Simulation summary

We ran DFT (LDA) on L12 PtCu3 and found that its mean magnitude of the group velocity on the Fermi surface is 5.524 10⁵ m/s.
We ran BLYP on YbPb3 in #221 (remark: doubtful) and found that its mean magnitude of the group velocity on the Fermi surface is 5.752 10⁵ m/s.
We ran r2SCAN+D3(BJ) on Sr2RhGa in #160 (remark: doubtful) and found that its mean magnitude of the group velocity on the Fermi surface is 4.055 10⁵ m/s.
We ran OFR2 on Y2AuZn in Fm-3m (remark: doubtful) and found that its mean magnitude of the group velocity on the Fermi surface is 4.502 10⁵ m/s.
We ran DFT-HSE06 on SrCaNiZn in #160 (remark: doubtful) and found that its mean magnitude of the group velocity on the Fermi surface is 5.394 10⁵ m/s.
When V2MoFe in Fm-3m is calculated with mTASK (remark: doubtful), the mean magnitude of the group velocity on the Fermi surface is 2.613 10⁵ m/s.
When IrCu3 in #166 is calculated with r2SCAN+SOC (remark: doubtful), the mean magnitude of the group velocity on the Fermi surface is 4.548 10⁵ m/s.
When TiNbMnRu in #99 is calculated with r2SCAN+rVV10 (remark: doubtful), the mean magnitude of the group velocity on the Fermi surface is 4.530 10⁵ m/s.
When SrCu in R-3m is calculated with r2SCAN+SOC (remark: doubtful), the mean magnitude of the group velocity on the Fermi surface is 4.662 10⁵ m/s.
When scandium polonide in #194 is calculated with DFT-PBEsol (remark: doubtful), the mean magnitude of the group velocity on the Fermi surface is 2.899 10⁵ m/s.
We ran rMS-RPBEl on CrIr in #51 (remark: doubtful) and found that its mean magnitude of the group velocity on the Fermi surface is 3.763 10⁵ m/s.
When In2Ge in Fm-3m is calculated with DFT-PBEsol, the mean magnitude of the group velocity on the Fermi surface is 9.051 10⁵ m/s.